Calculated properties

LaY3Se4 (Pm-3m) | DFT-PBEsol | formation enthalpy: -1.87 eV/atom
rhombohedral In7N2P4As (R3m, rhombohedral) | DFT-PBEsol | formation enthalpy: 0.00 eV/atom
orthorhombic CaNaClBr2 (Cmcm, orthorhombic) | DFT-PBEsol | formation enthalpy: -2.05 eV/atom
orthorhombic BiMg2PO6 (Cmcm, orthorhombic) | DFT (LDA) (remark: doubtful: it includes the strain energy of another functional's geometry) | formation enthalpy: -2.66 eV/atom
monoclinic HfW2ZrSi4 (hafnium tungsten zirconium silicide) (Pm, monoclinic) | DFT-PBEsol | formation enthalpy: -0.51 eV/atom
orthorhombic Mg-Zr compound Mg3Zr (Cmmm, orthorhombic) | r²SCAN+rVV10 (remark: doubtful: it includes the strain energy of another functional's geometry) | formation enthalpy: 0.07 eV/atom
L11 PtPd | DFT (LDA) (remark: doubtful: it includes the strain energy of another functional's geometry) | formation enthalpy: -0.02 eV/atom
In2Hf2O7 (C2/m) | DFT-HSE06 | formation enthalpy: -2.56 eV/atom
monoclinic V-Ga compound V2Ga3 (C2/m, monoclinic) | DFT (LDA) (remark: doubtful: it includes the strain energy of another functional's geometry) | formation enthalpy: -0.19 eV/atom
tetragonal Hf-Ru-Cd compound Hf3RuCd2 (P4/mmm, tetragonal) | DFT-PBEsol | formation enthalpy: -0.23 eV/atom
cubic MgZr3N (magnesium zirconium nitride) (Pm-3m, cubic) | r²SCAN+SOC | formation enthalpy: -0.81 eV/atom
LaPd4Zn (Cmmm) | DFT-PBEsol | formation enthalpy: -0.70 eV/atom